near-interface Sn_In in an a-HfO$_2$/a-In$_2$O$_3$ stack, 0.3 angstroms inside the In$_2$O$_3$ (amorphous) from interface 1 / TASK (remark: one site in one model; shallow levels aren't counted) / equilibrium charge state over the entire bandgap of amorphous In$_2$O$_3$: 1 e
amorphous In-Ga-Zn oxide (In:Ga:Zn = 2:1:2), Zn atom (bonded to 5 O; to 4 O without the defect; 3.61 Å from the defect) at an O vacancy holding one H (charge -1; as H on metal; the missing O was bonded to 3 In and 1 Ga; nearest metals Ga at 1.6 Å, In at 2.2 Å, In at 2.4 Å, In at 2.5 Å and Ga at 3.4 Å) / r²SCAN (remark: not checked against measurements; a learned potential made the glass; the structure isn't a minimum in HSE06; it may ionize in a larger cell; metals trap two of the electrons, and in HSE06 such forms are almost never as stable as charge +1; without the cell's charged background, about 0.2 eV higher per unit of positive charge; with the core hole its sign may differ) / Zn 1s XPS binding energy shift (initial-state approximation) referenced to the mean of all Zn sites in the defect-free film: 0.40 eV / initial-state chemical shift of the Zn 1s XPS binding energy from the same atom's defect-free value: 0.06 eV
bixbyite indium oxide in Ia-3, defect pair of a H interstitial defect and the O self-interstitial, charge -1, C3 symmetry, local vibrational mode: the 2nd highest of 5, a bend or wag of H across its bond to O, 2-fold degenerate / PBEsol at r²SCAN's lattice / ν$_{harm}$: 838 1/cm
amorphous HfO$_2$ with 6.7 OH/nm², reaction Hf(NMe2)4 → HfC8H24N4(H)* (in which the surface's O-H bond parts, with what it took from the surface in brackets; Hf(NMe2)4 = tetrakis(dimethylamido)hafnium) at a full inhibitor layer of pivalic acid (bound by tBuCOOH + OH* → C5H9O2* + H2O; 3.3 per nm²), less one molecule per cell,, lateral cell area: 1.19 nm² / HSE06-D3(BJ)//r²SCAN+rVV10 (remark: not checked against measurements; an unconfirmed saddle; one patch of a glass that a learned potential made) / saddle-point energy relative to the isolated reactants: -0.32 eV / activation energy from the adsorbed state: 0.82 eV / inhibitor-induced shift in transition-state energy (inhibited minus uninhibited surface, each at its best site): 2.15 eV
substitutional F at the O site in a-InGaZnO with In:Ga:Zn = 5:1:6, O site, first coordination shell in the undefected structure: 3 In at 2.14, 2.20, 2.21 Å / r²SCAN (remark: a learned potential made the glass; not checked against measurements; one site in one model; in a larger cell the conduction band may take its electrons; includes a lasting rearrangement of the glass) / (+/−) transition level below the conduction band: -0.95 eV
w-aluminum nitride, As-for-Al substitution, q = +2, defect density 1×10²⁰ cm⁻³, without phonon-carrier scattering / HSE06 (partly with r²SCAN force constants) + T-matrix and Boltzmann transport (remark: the same calculation in r2SCAN missed its lab check on dopants that give free carriers; the defect's scattering is probably a little low) / average phonon-defect scattering rate at 2 THz due to force-constant changes only: 0.046 ns⁻¹ / average phonon-defect scattering rate at 3 THz due to force-constant changes only: 0.29 ns⁻¹ / average phonon-defect scattering rate at 4 THz due to force-constant changes only: 1.0 ns⁻¹ / average phonon-defect scattering rate at 6 THz due to force-constant changes only: 6.8 ns⁻¹ / average phonon-defect scattering rate at 8 THz due to force-constant changes only: 35 ns⁻¹ / average phonon-defect scattering rate at 12 THz due to force-constant changes only: 42 ns⁻¹
Mo in Im-3m, free-standing 1.01 nm diameter [100] nanowire, 16 atoms per repeat / r²SCAN / bond deficit of the ideal cut normalised to the bulk bond count (r$_{cut}$ = 3.28 Å): 27 % / share of atoms with fewer nearest neighbours than in the bulk (ideal cut): 75 %
gas-phase reaction SeMePh → SeMe + Ph / a collision-limit estimate on r²SCAN-D4//PBE0-D3(BJ) (remark: not checked against measurements) / upper-bound log10 k(p→∞) at 200 °C, with k in s⁻¹: -13.6 / upper-bound log10 k(p→∞) at 300 °C, with k in s⁻¹: -8.0 / upper-bound log10 k(p→∞) at 400 °C, with k in s⁻¹: -4.0
isolated Mo adatom on Cu(111) with 25% Ti in the top layer / GGA-PBEsol (remark: not checked against measurements; the added element's arrangement is assumed) / E$_d$ (hopping, easiest direction): 0.342 eV / activation energy for adatom exchange with a surface atom: 0.695 eV
reaction MoOCl$_4$* + Si* → MoOCl$_3$* + SiCl* on Si-terminated Mo$_3$Si(110) / harmonic transition-state theory on rev-vdW-DF2 (remark: this method missed its lab check on barriers) / log10 of the forward reaction rate per site in s⁻¹ at unit coverages and 200 °C: 6.0 / log10 of the forward reaction rate per site in s⁻¹ at unit coverages and 300 °C: 7.2 / log10 of the forward reaction rate per site in s⁻¹ at unit coverages and 400 °C: 8.1 / log10(k$_{rev}$/s⁻¹) at 300 °C, per site at unit coverages: 4.4
gaseous BCl2(NH2), name: aminodichloroborane / ωB97M-V//ωB97X-D3(BJ) / VIE: 10.98 eV
process CCl$_2$I$_2$(g) + e⁻ → CCl$_2$I(g) + I⁺(g) + 2e⁻ / r²SCAN-D4//ωB97X-D3(BJ) / thermochemical threshold E$_{th}$(0 K): 11.77 eV